Crystal & Space group & Case & Theory & Remark & Result \\
\hline
InAl4N5 & R-3m & - & GGA-PBEsol & - & bulk modulus 242 GPa \\
Ti2Sn & I4/mmm & +1.2% shear strain between [001] and [100] & rev-vdW-DF2 & - & theoretical band gap 0.0 eV \\
Pb3CdSe3Te & R3m, rhombohedral & - & MACE-MPA-0 (machine-learned potential) & - & elastic constant C44 21.19 GPa; Poisson's ratio (Hill average) 0.348; longitudinal speed of sound in a polycrystal 2.912 km/s; transverse speed of sound in a polycrystal 1.405 km/s; elastic Debye temperature 152.0 K \\
K5AuI3Br & Cm, monoclinic & - & WC & doubtful: it includes the strain energy of another functional's geometry & energy of mixing from K5AuI4 and K5AuBr4 in the C2/m structure 2.816 meV/atom \\
Ni2B & P-62m & - & HSE06 hybrid DFT & - & density of states within about 0.2 eV of the Fermi level 0.398 states/eV per atom \\
CuAg2Sn & I4/mmm, tetragonal & - & r2SCAN meta-GGA & - & lowest optical phonon at the zone centre (negative if imaginary) 78.67 cm⁻¹ \\
Cs4AuHCl2 & P2/m, monoclinic & uniaxial strain ∥ [010]: +1.5%, transverse dimensions constant & HSE06 hybrid DFT & without LO-TO splitting & top optical phonon 381 cm-1 \\
InGa3Al2P6 & P3m1, trigonal & - & r2SCAN+D4 & - & hole mass (harmonic mean over directions) 0.375 m_e \\
Hf3AgGa2 & P4/mmm & - & optPBE-vdW & - & density of states within about 0.2 eV of the Fermi level 0.737 states/eV per atom; shear modulus (Hill average) 47.26 GPa; Young's modulus (Hill average) 124.2 GPa; elastic constant C11 162.9 GPa; elastic constant C12 85.23 GPa; elastic constant C13 83.63 GPa \\
TiRh5 & Cmmm, orthorhombic & pressure: 15 GPa & GGA-PBEsol & - & volume 13 Å³/atom \\
AgInTeSe & I212121 & - & r2SCAN meta-GGA & - & theoretical band gap 0.5 eV \\
CsKLi2Cl4 & Cmmm, orthorhombic & - & r2SCAN meta-GGA & - & mean electronic relative permittivity 2.411; long-wavelength refractive index (mean over directions) 1.553 \\
AgCuCdSnS4 & I-4 & - & r2SCAN meta-GGA & - & hole mass (harmonic mean over directions) 0.257 m_e; highest zone-centre vibration of the computed cell 321.6 cm⁻¹ \\
CdInNO & Pmc2_1, orthorhombic & - & r2SCAN meta-GGA & without LO-TO splitting & top optical phonon 600 cm-1 \\
Rb2Cd2SnTe4 & C2/m & - & DFT-LDA & - & mean electron mass 0.25 m_e \\
PdCu2Sn2 & P-6m2, hexagonal & - & r2SCAN meta-GGA & - & resistivity times mean free path, ρλ (along c) 16.98 10⁻¹⁶ Ω m² \\
InGa2AlAs4 & P3m1, trigonal & - & PBEsol+SOC & doubtful: it includes the strain energy of another functional's geometry & energy of formation -0.3 eV/atom \\
GaSiO3 & P-31m, trigonal & [0001]–[11-20] shear strain: +1.5% & GGA-PBEsol & - & static permittivity 8 \\
NbMo2Cu & P4/mmm, tetragonal & - & MACE-MPA-0 (machine-learned potential) & - & volume 15 Å³/atom \\
Zn5Se2Te3 & I-4m2, tetragonal & - & r2SCAN meta-GGA & - & static permittivity 10 \\
CsAlS2 & Ama2, orthorhombic & - & r2SCAN meta-GGA & - & mean electronic relative permittivity 2.995; long-wavelength refractive index (mean over directions) 1.731 \\
AuGaTe2 & P1, triclinic & - & r2SCAN+D3(BJ) & - & volume 29 Å³/atom \\
AgAlSiSe4 & I-4, tetragonal & - & GGA-PBEsol & - & mean electronic relative permittivity 7.586; long-wavelength refractive index (mean over directions) 2.754; birefringence (extraordinary less ordinary index) -0.038 \\
RuAl2 & Fddd, orthorhombic & - & PBEsol+DMFT & - & largest lasting moment of a d shell in the paramagnet 0.014 μB; largest instantaneous moment of a d shell 1.403 μB \\